DFT results

We ran SevenNet-0+D3(BJ) (machine-learned potential) on In2GaAlO6 (Cm) and found that its ΔE_f is -2.0 eV/atom.
When GeSnO3 (Amm2, no. 38) (under 7.5 GPa pressure) is calculated with PBE, the lattice parameter a is 3.934 angstrom, the lattice parameter b is 5.752 angstrom, the unit-cell parameter c is 5.735 angstrom, the mass density is 6.126 g/cc, the average nearest-neighbor distance ⟨d_NN⟩ is 1.964 angstrom and the minimum first-shell coordination distance d_min of Sn is 1.983 angstrom.
We ran MS2 on InAlP2 (indium aluminum phosphide) (P3m1, no. 156) and found that its atomic volume is 23 Å3/atom.
When LiLu4AlS8 (lithium lutetium aluminum sulfide) (F-43m, no. 216) is calculated with MACE-MPA-0 (machine-learned potential), the ΔE_f is -1.8 eV/atom.
We ran PBE0@PBE on PbSiC2 (R3m, no. 160) (biaxially strained by -2% in the (0001) plane) and found that its calculated min. direct gap is 1.982 eV.
When Fe2CoNi3B6 (Amm2) (-2.25% biaxial strain in the (010) plane) is calculated with SevenNet-l3i5 (machine-learned potential), the atomic volume is 8 Å3/atom.
We ran r2SCAN on CoFe (R-3m) (started as R-3m) (remark: doubtful: it includes the strain energy of another functional's geometry) and found that its ΔE_f is 0.0 eV/atom.
When Sn2Ge3Si3 (P3m1, no. 156) (under 4 GPa pressure) is calculated with B3PW91, the calculated band gap E_g is 0.0 eV.